Calculated properties

PtRh5 (P-62m) was studied in PET-OMat-S (machine-learned potential), where its bulk modulus B equals 252 GPa. Within rVV10, Al2Se2ClBr (Cm) is found to have a bulk modulus B of 16 GPa. Within SevenNet-l3i5 (machine-learned potential), CaCd4Se4Te (Cm) is found to have a bulk modulus B of 54 GPa. In4AlAsP4 (R3m) was studied in PET-MAD-S 1.6+D3(BJ) (machine-learned potential), where its bulk modulus B equals 68 GPa. Within PET-OMAD-S (machine-learned potential), pyrite-type PtP2 (Pa-3) is found to have a bulk modulus B of 171 GPa. Within PET-MAD-S 1.6 (machine-learned potential), Cs2ZnI3Cl (Immm) is found to have a bulk modulus B of 15 GPa. Within DFT (PBEsol), TaZr3CN3 (P4mm) is found to have a bulk modulus B of 279 GPa. Within DFT (PBEsol), InAl2As3 (I-4m2) is found to have a bulk modulus B of 66 GPa. HgAl4Sb4S (R3m) was studied in PET-OMat-S (machine-learned potential), where its bulk modulus B equals 47 GPa. Ca2VNi2 (C2/m) was studied in DFT (PBEsol), where its bulk modulus B equals 68 GPa. La2In2SiGe3 (P3m1) was studied in MACE-MPA-0 (machine-learned potential), where its bulk modulus B equals 58 GPa. Co4AgRuAl4 (P2/m) was studied in SevenNet-0 (machine-learned potential), where its bulk modulus B equals 160 GPa.